DFT results

RPBE at r2SCAN's lattice run on 4H-silicon carbide, complex formed by magnesium on the silicon site and sulfur on the carbon site, 4H polytype, charge +1, C3v symmetry finished: mean bond length d_Mg–C from the defect Mg to its 3 nearest C atoms (96-atom host supercell, 1×1×1 k-mesh) = 2.039 Å